First-principles data

Q: What does r²SCAN with half a core hole give for an O atom (neighbours Zn at 1.90 Å (which has 4 O), Zn at 1.95 Å (4 O), In at 2.09 Å (5 O), Zn at 2.09 Å (5 O); 3.29 Å from the defect) at an O vacancy (charge 0; the missing O was bonded to 1 In, 1 Ga and 1 Zn; nearest metals Ga at 1.6 Å, In at 2.4 Å, Zn at 2.5 Å, Zn at 2.8 Å and In at 3.0 Å) in amorphous InGaZnO4 quenched at 270 K/ps (remark: such values missed their lab check; a learned potential made the glass; it may ionize in a larger cell)?
A: The O K-edge XAS onset shift vs. the same atom in the defect-free structure is -0.64 eV and the O K-edge absorption centroid shift relative to the same atom without the defect is -0.01 eV.